formula & case & theory & remark & lattice constant a [Å] & lattice constant b [Å] & lattice constant c [Å] & volume per formula unit [Å³] & mean bond angle at the anions that join octahedra [degrees] \\
\hline
Cd-substituted perovskite SrHfO$_3$ (1 Cd on Sr sites per 8 formula units) & relaxed to zero stress, P-4m2 symmetry, referred to the pseudocubic cell with a ≤ b ≤ c & LDA & not checked against measurements & 4.015 & 4.015 & 4.044 & 65.18 & 154.6 \\